{"compound": "Nb5Bi", "space_group": "Cmmm", "method": "PET-MAD-S 1.6 (machine-learned potential)", "remark": "without LO-TO splitting", "top zone-centre optical mode [cm-1]": 221}